Simulation summary

HfSn<sub>3</sub>O<sub>8</sub> (space group P2) was studied in DFT-PBEsol, where its ⟨d<sub>NN</sub>⟩ (Sn site, 6-fold coordination) equals 2.079 Å.